crystal & symmetry & system & functional & surface formation energy [J m-2] \\
\hline
GdNiSb$_2$ (001) surface & P4/nmm & top layer half a layer of Sb, then Gd & DFT (r2SCAN) & 0.8 \\
FeAl2O4 & I41/amd & (110) surface, ending in half a plane of Fe over 2 O & r2SCAN+U & 1.5 \\
mawbyite (PbFe$_2$(AsO$_4$)$_2$(OH)$_2$) & - & (20$\bar{1}$) face, top layer half a layer of PbFe$_2$, then 2 O & r2SCAN+U & 0.7 \\
NdNiAl$_4$ (010) surface & Cmcm & top layer half a layer of Al, then Al & DFT (r2SCAN) & 1.3 \\
Sr$_7$Os$_4$O$_{19}$ (100) surface & C2/m & top layer 2 O, then Sr & DFT (r2SCAN) & 0.7 \\
chalcopyrite zinc tin arsenide (101) surface & - & top layer half a layer of As, then Zn & r2SCAN+rVV10 & 0.8 \\
YFeCo$_3$B (10$\bar{1}$1) surface & P6/mmm & top layer half a layer of Y, then Fe & DFT (r2SCAN) & 2.2 \\
Ti2Mo2C3 & C2/m & (31-1) surface, ending in Ti2Mo2C3 over Ti2Mo2C3 & DFT (r2SCAN) & 2.0 \\
RbK2TbV2O8 & No. 164 & (0001) slab, terminated by half a layer of Rb, with O beneath & DFT (r2SCAN) & 0.4 \\
YFeCoB$_2$ (001) surface & I$\bar{4}$m2 & top layer half a layer of Y, then B & DFT (r2SCAN) & 2.0 \\
Ti$_2$Ga$_3$ (100) surface & P4/m & top layer half a layer of Ga, then Ga and Ti & DFT (r2SCAN) & 1.7 \\
α-beryllium oxide (11$\bar{2}$0) surface & - & top layer BeO, then BeO & DFT (r2SCAN) & 1.6 \\